Calculated properties

Formula & Symmetry & Case & Functional & Remark & Surface energy γ [J/m2] \\
\hline
Li4CaMgSi2 & R3m & (11-20) surface, 4.5 Å film & DFT-PBE & doubtful: it includes the strain energy of another functional's geometry & 0.66 \\
C2 Si1 W1 (11$\bar{2}$0) & R3m, no. 160 & film thickness 9.3 Å & PET-OMat-S (machine-learned potential) & - & 1.93 \\